Simulation summary

Compound & Space group & Functional & Lowest optical-branch frequency at the BZ center (negative for an imaginary mode) [cm-1] \\
\hline
orthorhombic RbPbI$_{3}$ (rubidium lead triiodide) & Cmcm & PET-MAD-S 1.6 (machine-learned potential) & 21.45 \\